Computed values

ordered Zn0.75Cd0.25Se0.25S0.5Te0.25 [No. 8] by r2SCAN -> ΔH_f -0.79 eV per atom
Bi2ScInO [P4/mmm] by OFR2 -> ΔH_f -0.72 eV per atom
ordered CoAlSi0.5Ge0.5 [No. 74] by LDA (remark: doubtful: it includes the strain energy of another functional's geometry) -> ΔH_f -0.48 eV per atom
ordered Sc0.75In0.25N [No. 47] by r2SCAN -> ΔH_f -1.62 eV per atom
MgMnCo4Au2N2 [No. 139] by r2SCAN -> ΔH_f -0.22 eV per atom
Mg3Ga2O6 [No. 160] by LDA (remark: doubtful: it includes the strain energy of another functional's geometry) -> ΔH_f -2.62 eV per atom
BaMgPF [P4/nmm] by PET-MAD-S 1.6+D3(BJ) (machine-learned potential) -> ΔH_f -2.35 eV per atom
ordered Cd0.75Zn0.25S0.25Te0.75 [No. 38] by r2SCAN+SOC -> ΔH_f -0.56 eV per atom
TiRhPtAl [No. 119] by RPA@r2SCAN -> ΔH_f -1.01 eV per atom
Hf8Pd [No. 139] by r2SCAN+SOC -> ΔH_f -0.03 eV per atom
BeZnPb2P2As2 [P1] by r2SCAN+SOC (remark: doubtful: it includes the strain energy of another functional's geometry) -> ΔH_f -0.09 eV per atom
ordered Ba3Sn0.5Ge0.5O [No. 225] by MACE-MPA-0 (machine-learned potential) -> ΔH_f -1.38 eV per atom
LiSr2PO [No. 123] by PBEsol+D3(BJ) -> ΔH_f -1.89 eV per atom
ordered ZnS0.2Te0.8 [No. 44] by MS2 (remark: doubtful: it includes the strain energy of another functional's geometry) -> ΔH_f -0.45 eV per atom
CrMoSi3C5 [No. 160] by LDA (remark: doubtful: it includes the strain energy of another functional's geometry) -> ΔH_f 0.21 eV per atom
Hf2Co [No. 140] by LDA (remark: doubtful: it includes the strain energy of another functional's geometry) -> ΔH_f -0.33 eV per atom
AuSi [Pnma] by HSE06 -> ΔH_f 0.18 eV per atom
CsLiMgO2 [No. 12] by HSE06 -> ΔH_f -1.91 eV per atom
Ba2HgAuAs2 [No. 187] by r2SCAN+SOC -> ΔH_f -0.93 eV per atom
Ba2ZrSnO6 [No. 123] by PBEsol -> ΔH_f -2.90 eV per atom
PtPd2Al [P4/mmm] by r2SCAN -> ΔH_f -0.65 eV per atom
Ru2CuAl3 [Cmmm] by rev-vdW-DF2 -> ΔH_f -0.57 eV per atom
Mo2Ge [No. 139] by LDA -> ΔH_f -0.03 eV per atom
ordered Rb0.5K0.5Ba0.5Sr0.5I3 [No. 146] by PBEsol -> ΔH_f -1.81 eV per atom